C22H12S4 in P-1, at 3 GPa; rVV10 (remark: doubtful: the cell isn't fully relaxed); calculated electronic band gap: 1.32 eV
monoclinic C6Cl2N2S4 in P21/c; r²SCAN+D3(BJ)-ATM; calculated E_g^dir: 0.985 eV
trigonal VHf3S4Te4 in P3m1; rMS-RPBEl; N(E) within ~0.4 eV of E_F: 0.333 states/eV per atom; degree of spin polarisation around E_F: 34.15 %; maximum atom-resolved spin moment: 1.517 μ_B
orthorhombic ordered In0.75Al0.25P0.5Sb0.5 in Amm2; HSEsol (remark: doubtful: it includes the strain energy of another functional's geometry); ΔE relative to the Fmm2 configuration: 1.814 meV/atom
monoclinic La2Mo4O15 in P21/c, (001) in-plane biaxial strain of +1%, no out-of-plane cell relaxation; r²SCAN0+SOC; calculated electronic band gap: 5.74 eV
orthorhombic Ca8Zn6CdSn in Cmmm; r²SCAN (remark: doubtful: the k-mesh, or the interpolation on it, may be too coarse); a: 7.368 Å; length of lattice vector b: 14.82 Å; lattice parameter c: 7.446 Å
M'-lutetium tantalate, -1% (100) biaxial strain; r²SCAN; direction-averaged hole mass m_h (harmonic mean): 1.903 m_0; E_strained − E_unstrained: 2.653 meV/atom; average in-plane normal stress (+ tensile, − compressive): -2.961 GPa
orthorhombic WRu2Pt in Amm2, -2% (001) biaxial strain; r²SCAN; volume: 14.3 Å^3/atom
trigonal Hf3Zr2VN6 in P3m1; HSE; calculated electronic band gap: 0.00 eV
rhombohedral ordered Mg0.5Hg0.25Zn0.25S in R3m; GGA-PBEsol; direction-averaged hole mass m_h (harmonic mean): 0.410 m_0; Voigt–Reuss–Hill shear modulus: 19.42 GPa; Young's modulus (Voigt–Reuss–Hill average): 52.78 GPa; C11: 92.57 GPa; C12: 46.71 GPa
tetragonal NiCuAsO in P4/nmm, fixed PdCuAsO cell; DFT-LDA (remark: doubtful); N(E) within ~0.2 eV of E_F: 0.566 states/eV per atom
orthorhombic CdNiO2 in Pmmm, fixed MgNiO2 cell; HSE; calculated electronic band gap: 2.27 eV
orthorhombic ordered Hf0.5Zr0.25Ti0.25N in Pmmm; r²SCAN+SOC; N(E) within ~0.2 eV of E_F: 0.358 states/eV per atom
Au5Ag4Sb in P3m1; revTPSS; calculated electronic band gap: 0.00 eV
orthorhombic HfIrPd in Cmcm; OFR2; formation energy: -0.78 eV per atom
tetragonal NdSCl in P4/nmm; revM06; net spin moment: 1.00 Bohr magnetons per atom
tetragonal Y6Ir4AgAu in I4/mmm; GAM; N(E) within ~0.4 eV of E_F: 0.650 states/eV per atom
B2 indium(III) phosphide; GW (G₀W₀@PBEsol); calculated electronic band gap: 0.00 eV [experimental value: InP (zincblende, F-43m): band gap 1.42 eV (direct)]
monoclinic CuGeO3 (copper germanate) in P21/c, +3% (001) biaxial strain; BEEF-vdW; N(E) within ~0.4 eV of E_F: 0.489 states/eV per atom
Fe7Ir in I4/mmm; SevenNet-0 (machine-learned potential); bulk elastic modulus: 217 GPa
akimotoite (magnesium metasilicate) in R-3, -1.5% (11-20) biaxial strain; HSE; calculated E_g^dir: 8.502 eV; median of the optical transition energies: 15.87 eV; E_strained − E_unstrained: 5.944 meV/atom; average in-plane normal stress (+ tensile, − compressive): -7.045 GPa [experimental value: unstrained MgSiO3 (enstatite, Pbca): band gap 8.8 eV (300 K, normal-incidence specular reflectance)]
tetragonal AlGeTaO6 in P42nm; r²SCAN; C13: 159.4 GPa; C33: 533.2 GPa; C44: 144.3 GPa; Voigt-Reuss-Hill Poisson ratio ν_VRH: 0.261; isotropic aggregate V_P: 7.892 km/s; polycrystalline transverse sound velocity: 4.491 km/s
1T-PdSe2 in P-3m1, started as octahedral (1T); BLYP; N(E) within ~0.2 eV of E_F: 0.411 states/eV per atom; mean carrier speed at the Fermi energy: 5.405 10⁵ m/s
tetragonal InO (indium monoxide) in P41212; PBEsol+D3(BJ); calculated electronic band gap: 2.36 eV